Computed values

According to DFT-r2SCAN, intermetallic BaMgCu2 [R-3m] has a shortest Mg–Cu bond length of 2.64 Å and a shortest Ba–Cu bond length of 3.12 Å.

According to DFT-r2SCAN, ZrPtAu [Cmcm] has a shortest Zr–Pt bond length of 2.80 Å and an Au–Au nearest-neighbor distance of 2.83 Å.

According to DFT-r2SCAN, ScTaRu [I4/mmm] has a shortest Ta–Ru bond length of 2.69 Å and a shortest Sc–Ru bond length of 2.79 Å.

At the DFT-r2SCAN level, intermetallic LaZn9Al2 [I41/amd] shows a Zn–Zn nearest-neighbor distance of 2.58 Å, a shortest Zn–Al bond length of 2.61 Å and a shortest La–Zn bond length of 3.30 Å.

At the DFT-r2SCAN level, UGeH [Cmcm] shows a shortest U–H bond length of 2.33 Å and a Ge–Ge nearest-neighbor distance of 2.52 Å.

According to r²SCAN+rVV10, C10H16N4O9Pb [P-1] has a shortest H–O bond length of 0.97 Å, a shortest H–C bond length of 1.08 Å, a shortest C–O bond length of 1.25 Å, a shortest N–C bond length of 1.33 Å, a N–N nearest-neighbor distance of 1.33 Å and a C–C nearest-neighbor distance of 1.38 Å.

At the r²SCAN+U level, CeTiO3Br [C2/m] shows a shortest Ti–O bond length of 1.87 Å, a shortest Ce–O bond length of 2.26 Å and a shortest Ce–Br bond length of 3.13 Å.

At the r²SCAN+U level, CoSbAsO6 [P-31c] shows a shortest As–O bond length of 1.84 Å, a shortest Sb–O bond length of 1.98 Å and a shortest Co–O bond length of 2.16 Å.

At the DFT-r2SCAN level, intermetallic WAl4 [Cm] shows a shortest W–Al bond length of 2.54 Å and an Al–Al nearest-neighbor distance of 2.62 Å.

At the r²SCAN+rVV10 level, AgCuPSe4 [I-4] shows a shortest P–Se bond length of 2.22 Å, a shortest Cu–Se bond length of 2.36 Å and a shortest Ag–Se bond length of 2.61 Å.

According to DFT-r2SCAN, intermetallic Zn2In2Sn [P2/m] has a Zn–Zn nearest-neighbor distance of 2.47 Å, a shortest Zn–Sn bond length of 2.69 Å and a shortest Zn–In bond length of 3.03 Å.

At the DFT-r2SCAN level, magnesium cadmium oxide (MgCd4O5) [I4/mmm] shows a shortest Mg–O bond length of 2.14 Å and a shortest Cd–O bond length of 2.24 Å.

According to DFT-r2SCAN, intermetallic Ta5Mn4Fe [P4/mmm] has a shortest Ta–Mn bond length of 2.63 Å and a shortest Ta–Fe bond length of 2.64 Å.

At the DFT-r2SCAN level, Ni8Si2P [Immm] shows a shortest Ni–Si bond length of 2.28 Å and a shortest Ni–P bond length of 2.30 Å.

According to DFT-r2SCAN, low-temperature lawsonite CaAl2Si2O7(OH)2·H2O [Pna21] has a shortest H–O bond length of 0.96 Å, a shortest Si–O bond length of 1.61 Å, a shortest Al–O bond length of 1.87 Å and a shortest Ca–O bond length of 2.35 Å.

At the DFT-r2SCAN level, yttrium iridium copper germanide (Y2Ir4CuGe3) [P-4m2] shows a shortest Ir–Ge bond length of 2.40 Å, a shortest Ir–Cu bond length of 2.48 Å and a shortest Y–Ir bond length of 3.14 Å.

According to DFT-r2SCAN, La3In [P63/mmc] has a La–La nearest-neighbor distance of 3.38 Å and a shortest La–In bond length of 3.44 Å.

According to DFT-r2SCAN, VPd5Au6 [Cmmm] has a shortest Pd–Au bond length of 2.78 Å and a shortest V–Pd bond length of 2.79 Å.

According to r²SCAN+rVV10, bismuth gallium aluminum selenide (BiGaAl2Se6) [C2/c] has a shortest Al–Se bond length of 2.32 Å, a shortest Ga–Se bond length of 2.42 Å and a shortest Bi–Se bond length of 2.81 Å.

At the r²SCAN+rVV10 level, thallium gold protactinium telluride (TlAuPaTe4) [P21/m] shows a shortest Au–Te bond length of 2.64 Å, a shortest Pa–Te bond length of 3.04 Å and a shortest Tl–Te bond length of 3.32 Å.

According to r²SCAN+U, Sr6MgW4O18 [P1] has a shortest W–O bond length of 1.78 Å, a shortest Mg–O bond length of 1.94 Å and a shortest Sr–O bond length of 2.37 Å.

At the DFT-r2SCAN level, Sc5P4O [I4] shows a shortest Sc–O bond length of 2.04 Å and a shortest Sc–P bond length of 2.59 Å.

According to DFT-r2SCAN, AgInSbS4 [Imma] has a shortest Ag–S bond length of 2.50 Å, a shortest In–S bond length of 2.62 Å and a shortest Sb–S bond length of 2.64 Å.

According to DFT-r2SCAN, magnesium cadmium plutonium oxide (Mg2CdPuO6) [R3] has a shortest Mg–O bond length of 2.04 Å, a shortest Pu–O bond length of 2.06 Å and a shortest Cd–O bond length of 2.22 Å.